Simulation summary

Task: estimate the r²SCAN+rVV10 result for the ligand transfer F* + Hhfac → hfac* + HF, which hands hfac to a top Hf atom (originally bonded to 6 F) on (-111) HfF<sub>4</sub> surface (1.78 nm² surface cell).
Answer: TS Bader partial charge on the reacting Hf atom 2.90 e, TS Bader partial charge on the reacting F atom -0.73 e and TS Bader partial charge on the reacting H atom 0.69 e

Task: estimate the r²SCAN+rVV10 result for the reaction O-Hf(NEtMe)3* → O-Hf(NEtMe)(NMeCHMe)* + HNEtMe (hydrogen transfer between ligands; following O-H* + Hf(NEtMe)4 → O-Hf(NEtMe)3* + HNEtMe; the grafted Hf is bonded to one O and one OH of the surface) on α-cristobalite SiO<sub>2</sub>(101) terminated by 4.9 non-geminal single silanol groups per nm² (1.63 nm² surface cell).
Answer: QTAIM (Bader) charge of the reacting Hf atom at the transition state 2.50 e, QTAIM (Bader) charge of the reacting C atom at the transition state -0.01 e, QTAIM (Bader) charge of the reacting H atom at the transition state 0.32 e and QTAIM (Bader) charge of the reacting N atom at the transition state -1.23 e

Q: What does r²SCAN+rVV10 give for the reaction Hf(NEtMe)4 → Hf(NEtMe)3* + NEtMe* (Hf(NEtMe)4 = tetrakis(ethylmethylamido)hafnium) at a full inhibitor layer of bis(dimethylamino)dimethylsilane (bound by SiMe2(NMe2)2 → SiC4H12N* + C2H6N*; 1.3 per nm²) on clean W(110) (1.48 nm² supercell) (remark: an unconfirmed saddle; the inhibitors move aside, over an unknown barrier)?
A: The partial charge of the reacting Hf atom at the transition state from Bader analysis is 2.41 e and the partial charge of the reacting N atom at the transition state from Bader analysis is -1.19 e.

Q: What does r²SCAN+rVV10 give for the reaction Hf(NEtMe)4 → Hf(NEtMe)3* + NEtMe* (Hf(NEtMe)4 = tetrakis(ethylmethylamido)hafnium) at a full inhibitor layer of bis(dimethylamino)dimethylsilane (bound by SiMe2(NMe2)2 → SiC6H17N2* + ½ H2; 1.9 per nm²), less one molecule per cell, on bare Ru(0001) (1.57 nm² cell) (remark: an unconfirmed saddle)?
A: The partial charge of the reacting Hf atom at the transition state from Bader analysis is 2.27 e and the partial charge of the reacting N atom at the transition state from Bader analysis is -1.13 e.

Q: What does r²SCAN+rVV10 give for the reaction [C6H6N]* + MoO2Cl2 → Cl* + [C6H6N]MoO2Cl at a full inhibitor layer of aniline (bound by aniline + OH* → C6H6N* + H2O; 4.2 per nm²) on OH-terminated amorphous HfO<sub>2</sub> (6.7 OH nm⁻²) (1.19 nm² supercell) (remark: an unconfirmed saddle; one patch of a glass that a learned potential made)?
A: The partial charge of the reacting Hf atom at the transition state from Bader analysis is 2.69 e, the partial charge of the reacting N atom at the transition state from Bader analysis is -1.22 e, the partial charge of the reacting Mo atom at the transition state from Bader analysis is 2.49 e and the partial charge of the reacting Cl atom at the transition state from Bader analysis is -0.60 e.

Task: estimate the r²SCAN+rVV10 result for the reaction HfCl4 → HfCl3* + Cl* at a full inhibitor layer of pivalic acid (bound by tBuCOOH → C5H9O2* + ½ H2; 3.4 per nm²) on clean Cu(111) (1.48 nm² supercell) (remark: the inhibitors move aside, over an unknown barrier).
Answer: partial charge of the reacting Hf atom at the transition state from Bader analysis 2.44 e and partial charge of the reacting Cl atom at the transition state from Bader analysis -0.58 e

Q: What does r²SCAN+rVV10 give for the reaction O-H* + Hf(NMe2)4 → O-Hf(NMe2)3* + HNMe2 (first ligand exchange) on hydroxylated (0001) surface of hexagonal La<sub>2</sub>O<sub>3</sub> with 10.0 OH groups per nm² (1.20 nm² surface cell)?
A: The QTAIM (Bader) charge of the reacting Hf atom at the transition state is 2.58 e and the QTAIM (Bader) charge of the reacting N atom at the transition state is -1.19 e.